Calculated properties

| Compound | Space group | Case | Functional | Remark | Result |
|---|---|---|---|---|---|
| Cs₂TlSb | No. 11 | - | LDA | - | theoretical band gap 0.29 eV |
| BaMg | P4/mmm | - | PBEsol | - | formation energy -0.07 eV/atom |
| D022 MoNi₃ | - | - | PBEsol | without LO-TO splitting | highest zone-center phonon frequency 264 cm-1 |
| CsRbH2 | Cmmm | under +1.2% of biaxial strain in the (110) plane | PBEsol | - | theoretical widest gap near the Fermi level 2.313 eV; theoretical gap between filled and empty levels 2.313 eV |
| Fe₂Co₂Pd₄As₃P | No. 42 | - | MACE-MPA-0 (machine-learned potential) | - | volume 13.7 Å³/atom |
| FePt3 | P4/mmm | Zn substituting for Fe, 1 in 8 | PET-OMat-S (machine-learned potential) | - | substitution energy -0.64 eV |
| HgGeSb2 | I-42d | - | r²SCAN | - | formation energy 0.07 eV/atom |
| (010) Sr₂CaAu surface | No. 62 | 20.6 Å thick | v2-sregTM | - | density of states within about 0.2 eV of the Fermi level 0.950 states/eV per atom |
| Co₈Al | No. 139 | - | PET-OMat-S (machine-learned potential) | - | volume 11.1 Å³/atom |
| Ti₄Nb₄Zn | No. 139 | - | PBEsol | - | bulk modulus 145 GPa |
| Cu2C2N2TeS | Pm | - | HSE06 | - | volume 21.0 Å³/atom |
| Hf₂TaSSe₅ | No. 8 | - | rVV10 | - | formation energy -1.14 eV/atom |